First-principles data

Crystal & Space group & Case & Method & Remark & Result \\
\hline
YPdAs2 & C2/m & Zn substituting for Pd, 1 in 8 & DFT-HSE06 & doubtful: the cell isn't fully relaxed & density of states within about 0.4 eV of the Fermi level 0.416 states/eV per atom \\
Hf$_5$Si$_4$ & P4$_1$2$_1$2 & Zr-for-Hf substitution (6-fold site), 1 in 20 & DFT-PBEsol & - & density of states within about 0.4 eV of the Fermi level 0.503 states/eV per atom \\
CaLaPd$_5$As$_2$ & P4/mmm & neutral As interstitial, 36-atom cell & MGGAC & - & density of states within about 0.4 eV of the Fermi level 0.363 states/eV per atom \\
HfW2RuO8 & Cmm2 & - & DFT (LDA) & - & density of states within about 0.4 eV of the Fermi level 0.344 states/eV per atom \\
MnSi$_2$ (manganese disilicide) & I4/mmm & - & PBEsol+SOC & - & density of states within about 0.4 eV of the Fermi level 0.348 states/eV per atom; largest spin moment on one atom 0.994 μB; largest orbital moment on one atom, in size 0.002 μB \\
HfFe$_4$Pt & F$\bar{4}$3m & - & WC & - & density of states within about 0.4 eV of the Fermi level 0.928 states/eV per atom; spin polarisation near the Fermi level -27.60 %; largest spin moment on one atom 2.022 μB \\
Au$_4$Si & C222$_1$ & Ge-for-Si substitution, 1 in 6 & r²SCAN+SOC & - & density of states within about 0.4 eV of the Fermi level 0.150 states/eV per atom \\
RhNi$_3$Al$_4$ & P4/mmm & Mn-for-Ni substitution (site 1 of 2), 1 in 12 & optB88-vdW & - & density of states within about 0.4 eV of the Fermi level 0.477 states/eV per atom \\
HfMoAs & P31m & - & r²SCAN+SOC & - & density of states within about 0.4 eV of the Fermi level 0.404 states/eV per atom \\
Si$_6$C & R3m & - & OFR2 & - & density of states within about 0.4 eV of the Fermi level 0.085 states/eV per atom \\
Ca$_2$Zn$_4$AlGe$_3$ & P$\bar{4}$m2 & neutral Ge antisite on the Al site, 40-atom cell & r²SCAN+SOC & - & density of states within about 0.4 eV of the Fermi level 0.170 states/eV per atom \\
Ru$_3$CoNi$_2$Al$_6$ & I4/mmm & neutral Al antisite on the Ru site (site 2 of 2), 24-atom cell & DFT-HSE06 & - & density of states within about 0.4 eV of the Fermi level 0.215 states/eV per atom \\